Calculations on MgNiZn2 (Fm-3m) with GGA-PBEsol yield a ΔEf of -0.14 eV per atom.
Calculations on Li3PtH3 (P4/mmm) with r²SCAN yield a ΔEf of -0.51 eV per atom.
With r²SCAN, we obtain for lead fluoride (P63mc) a ΔEf of -2.51 eV per atom. Experiment gives PbF2 (orthorhombic, Pnma) a formation enthalpy of -677 kJ/mol.
With r2SCAN+rVV10, we obtain for Cs3S4I9 (P2) a ΔEf of -0.66 eV per atom.